We ran RPBE on an ordered alloy with Be on 1 of 8 Al sites in AlN (P63mc) (wurtzite structure, neutral Al7BeN8 cell of symmetry P3m1, in tension along [0001], other stresses relaxed) and found that its true stress at 10.6% elongation is 27.3 GPa and its true stress at 10.9% elongation is 27.5 GPa.

We ran DFT-PBEsol on molybdenum disilicide (#139) (C11b, tension ∥ [100] plus a constant hydrostatic stress σh = 2 GPa (tensile), other σij relaxed, σ and ε referenced to the state under σh alone) (remark: past the first instability in r2SCAN) and found that its true stress at 15% elongation is 35.7 GPa, its true stress at 16.2% elongation is 35.0 GPa and its true stress at 17.5% elongation is 33.0 GPa.

We ran RPBE on iridium (#225) (tensile loading in the [110] direction, uniaxial stress state) (remark: past the first instability in r2SCAN) and found that its true stress at 8.8% elongation is 26.5 GPa, its true stress at 10% elongation is 26.9 GPa, its true stress at 11.2% elongation is 26.6 GPa and its true stress at 12.5% elongation is 25.3 GPa.

When an ordered alloy with Ge on 1 of 8 Si sites in silicon (#227) (neutral Si7Ge supercell, space group P-43m, uniaxial tension along [111], all other stress components relaxed) is calculated with RPBE, the true stress at 1% elongation is 1.66 GPa, the true stress at 2.5% elongation is 4.05 GPa, the true stress at 5% elongation is 7.74 GPa, the true stress at 7.5% elongation is 11.0 GPa, the true stress at 10% elongation is 13.7 GPa and the true stress at 12.5% elongation is 15.7 GPa.

When an ordered alloy with C on 1 of 8 Ga sites in GaAs (F-43m) (neutral Ga7CAs8 cell of symmetry F-43m, in tension along [111], other stresses relaxed) is calculated with DFT (r2SCAN) (remark: run without spin, though a magnetic state lies lower at the highest stress), the true stress at 10.6% elongation is 7.78 GPa and the true stress at 11.2% elongation is 7.90 GPa.

When indium phosphide (#216) (uniaxial strain ⊥ (110), zero transverse strain) is calculated with DFT (r2SCAN), the true stress at 18% elongation is 12.8 GPa, the true stress at 21% elongation is 13.4 GPa, the true stress at 24% elongation is 13.6 GPa, the true stress at 27% elongation is 13.5 GPa and the true stress at 30% elongation is 13.2 GPa.

We ran RPBE on cobalt (#194) (relaxed [2-1-10] tensile loading at a fixed hydrostatic pressure of 4 GPa, with the pressurized crystal as the stress and strain reference) and found that its true stress at 8.1% elongation is 9.61 GPa, its true stress at 8.8% elongation is 9.38 GPa and its true stress at 10% elongation is 8.70 GPa.

We ran RPBE on titanium aluminide (#123) (L10 structure, in tension along [001], other stresses relaxed) (remark: past the first instability in r2SCAN) and found that its true stress at 35% elongation is 26.5 GPa, its true stress at 37.5% elongation is 26.5 GPa, its true stress at 40% elongation is 26.3 GPa and its true stress at 42.5% elongation is 25.9 GPa.